Simulation summary

According to DFT (r2SCAN), WC-type BRu (spin-orbit: if heavy) has a resistivity of a square wire of width 8 nm at room temperature of 11.1 micro-ohm cm. At the DFT-PBEsol level, Al7GeSc3Zn (Pmmm, orthorhombic) shows a resistivity of a square wire of width 8 nm at room temperature of 25.7 micro-ohm cm. At the DFT-PBEsol level, BaCaN4 (C2/m, monoclinic) shows a resistivity of a square wire of width 8 nm at room temperature of 25.7 micro-ohm cm. At the DFT-PBEsol level, TbB2C2 (P4/mbm) shows a resistivity of a square wire of width 8 nm at room temperature of 31.2 micro-ohm cm. According to DFT-PBEsol, As4Sc5Se (I4/m, tetragonal) has a resistivity of a square wire of width 8 nm at room temperature of 32.1 micro-ohm cm. According to DFT-PBEsol, HgK (P-1, triclinic) has a resistivity of a square wire of width 8 nm at room temperature of 65.4 micro-ohm cm. According to DFT-PBEsol, B8MnOs3 (P6_3/mmc, hexagonal) has a resistivity of a square wire of width 8 nm at room temperature of 12.7 micro-ohm cm. According to DFT-PBEsol, HfTaC2 (R-3m) has a resistivity of a square wire of width 8 nm at room temperature of 27.9 micro-ohm cm. According to DFT-PBEsol, Ti5In2C3 (R-3m) has a resistivity of a square wire of width 8 nm at room temperature of 20.0 micro-ohm cm. At the DFT-PBEsol level, In7O12Sn (R-3, rhombohedral) shows a resistivity of a square wire of width 8 nm at room temperature of 71.7 micro-ohm cm. According to DFT-PBEsol, rock-salt HfC (Fm-3m) has a resistivity of a square wire of width 8 nm at room temperature of 37.7 micro-ohm cm. At the DFT-PBEsol level, AsSSc2 (R-3m, rhombohedral) shows a resistivity of a square wire of width 8 nm at room temperature of 36.3 micro-ohm cm.